Computed values

Calculations on tetragonal TiTaV2Ge2 (P4mm) with HSE06 (remark: without LO-TO splitting) yield a highest Γ-point phonon frequency of 343 cm-1.
With PBEsol, we obtain for orthorhombic In3PAsN (Imm2) (remark: without LO-TO splitting) a highest Γ-point phonon frequency of 398 cm-1.
With r2SCAN, we obtain for tetragonal Ta2RuNiSn2 (I-42d) (remark: without LO-TO splitting) a highest Γ-point phonon frequency of 256 cm-1.
Calculations on zinc silicate-III (Pnma) (-0.5% equibiaxial strain in (010)) with r2SCAN (remark: without LO-TO splitting) yield a highest Γ-point phonon frequency of 1028 cm-1.